Calculated properties

crystal	symmetry	method	nearest-neighbour bond length d(Ir–Ge) [angstrom]	distance between nearest germanium atoms [angstrom]	nearest-neighbour bond length d(Yb–Ge) [angstrom]
Ge₁₃Ir₄Yb₃	Pm-3n, no. 223	r²SCAN	2.49	2.56	3.14